| compound | case | method | remark | result |
|---|---|---|---|---|
| CH2CHCCH(ads) on RhAl(110) with Al/Rh termination | - | detailed balance with unit sticking on rev-vdW-DF2 | this method missed its lab check on binding energies | log10 k_des(200 °C) in s⁻¹ -5.8; log10 k_des(300 °C) in s⁻¹ -1.5; log10 k_des(400 °C) in s⁻¹ 1.5 |
| SiH2Br2 adsorbed on hydroxylated α-Al2O3(0001), with 15.3 bridging OH per nm² | coverage 0.73 per nm², intact | r2SCAN+rVV10 | - | E_def(surface) 1.14 eV; adsorbate preparation energy 2.69 eV; adsorbate-surface interaction energy relative to the deformed fragments -4.53 eV; nonlocal dispersion component of E_ads -0.36 eV; adsorption ΔZPE 0.06 eV; highest adsorbate harmonic frequency 2274 cm⁻¹ |